Simulation summary

perovskite SrTiO3 with 4 Ca for Sr in 8 formula units, one quasi-random cell, stress-free, space group Pmm2, pseudocubic axes a ≤ b ≤ c by PBEsol on r2SCAN+rVV10 geometries (remark: not checked against measurements) -> ⟨Z*$_{aa}$⟩ of Ti 6.83 e, average Ti Born charge Z* parallel to b 6.78 e, average Born effective charge of Ti along the c axis 5.76 e, ⟨Z*$_{aa}$⟩ of O -3.12 e, average O Born charge Z* parallel to b -3.10 e, average Born effective charge of O along the c axis -2.78 e
InGaZnO$_{4}$ (amorphous), O atom (neighbours Ga at 1.91 Å (which has 5 O), Zn at 1.91 Å (4 O), Ga at 1.92 Å (4 O); 3.11 Å from the defect) at an O vacancy (charge +1; the missing O was bonded to 1 In, 1 Ga and 2 Zn; nearest metals Zn at 1.6 Å, Ga at 1.9 Å, Zn at 2.3 Å, In at 3.0 Å and Ga at 3.2 Å) by HSE06 on r2SCAN geometries (remark: not checked against measurements; a learned potential made the glass; the structure isn't a minimum in HSE06; this form is never the stable one in HSE06) -> isotropic hyperfine interaction constant of the ¹⁷O nucleus -66.0 MHz, principal value of A(¹⁷O) with the smallest magnitude -48.0 MHz, principal ¹⁷O HFCC (middle in magnitude) -49.0 MHz, principal ¹⁷O HFCC (largest in magnitude) -102 MHz
the reaction CH2NH* → CH2N* + H* on Cu(111) by RPBE//rev-vdW-DF2 -> transition-state energy relative to the adsorbed reactant 1.46 eV, E$_{TS}$ − E(gas-phase reactant) 1.28 eV
Ga$_{2}$O$_{3}$ (amorphous), Ga atom (bonded to 5 O; 3.55 Å from the defect) at an O vacancy (charge +2; the missing O was bonded to 4 Ga; nearest metals Ga at 2.1 Å, Ga at 2.2 Å, Ga at 2.3 Å, Ga at 2.4 Å and Ga at 3.3 Å) by LAK on r2SCAN geometries (remark: such values missed their lab check; a learned potential made the glass) -> ⁷¹Ga QCC (C_Q) 9.9 MHz
dissociative electron ionisation of isolated La(SH) (products: La⁺, SH, 2 e⁻) by ωB97M-V//ωB97X-D3(BJ) (remark: not checked against measurements; spin-contaminated; an atom's spin-orbit lowering may be too small) -> thermochemical threshold E$_{th}$(0 K) 9.29 eV
alpha-quartz SiO2 [P3221], P migration by the interstitial mechanism, path: the lowest for long-range travel along one line, charge -1 by PBEsol (remark: a rival form or path lies close; not checked against measurements) -> minimum eigenvalue of ΔP$_{ij}$ = P$_{ij}$(saddle) − ⟨P$_{ij}$(ground state)⟩, averaged over orientations, P being the elastic dipole tensor (positive for expansion) -8.6 eV, middle eigenvalue of ΔP = P$_{saddle}$ − ⟨P$_{ground}$ state⟩, with ⟨ ⟩ the average over orientations (positive for lattice expansion) -5.1 eV, highest principal value of the activation elastic dipole tensor (saddle point minus orientation-averaged ground state, positive for expansion) 2.1 eV
m-HfO$_{2}$, W$_{Hf}$ defect, total spin moment of 2 μB in the -2 charge state and 1 μB in the -3 charge state, with a metastable structure in the -3 charge state by HSE06 (remark: one charge is never the lowest (negative U); the same atoms are lower as another defect; one charge would lose its carrier to a band; such values missed their lab check) -> Franck–Condon relaxation energy in charge state -2 after a vertical transition from charge state -3 1.06 eV, S (q = -2, from the q = -3 geometry) 37, effective harmonic phonon energy of the q = -2 potential energy curve in the -2/-3 configuration coordinate diagram 24 meV, effective harmonic phonon energy of the q = -3 potential energy curve in the -2/-3 configuration coordinate diagram 23 meV
HBr/α-Al$_{2}$O$_{3}$(0001) adsorption system (5.1 molecules nm⁻², initially clean surface), removal of one surface atom as H2O(g), 1.37 nm² surface cell by RPBE//r2SCAN+rVV10 (remark: not checked against measurements; an upper bound) -> energy required for removal at the least strongly held site found, any ligands being taken from the surface 1.47 eV